First-principles data

- SrIn2Se4 [Fddd]: r2SCAN+rVV10 bulk modulus B 36 GPa
- Li2HgSiO4 [I-42m, #121]: ensemble Monte Carlo (on r2SCAN's valleys corrected by HSE06) transient electron drift velocity averaged over the initial 50 nm at 100 kV/cm and 600 K 0.31 10⁷ cm/s, electron v_d at 100 kV/cm, 600 K 0.31 10⁷ cm/s
- chalcopyrite ZnSnAs2 [I-42d, #122]: r²SCAN computed E_g 0.3 eV [measured: band gap = 0.67 eV]
- LiGaGe [P63mc, #186]: r²SCAN shear modulus 47 GPa, modulus of elasticity 113 GPa
- YMg4Pd [Pmma], (211) surface: r²SCAN workfunction 3.5 eV
- Nd3NS3 [Pnma, #62]: r2SCAN+rVV10 density ρ 5.64 g/cc, energy relative to competing phases -12 meV atom⁻¹
- BaGeWO6 [P312, #149]: r²SCAN density ρ 6.21 g/cc, energy relative to competing phases 82 meV atom⁻¹, cohesive energy 5.88 eV/atom
- Mg2AsN3 [Cmc21, #36], (100) face: r2SCAN+rVV10 surface energy per unit area 1.6 J/m^2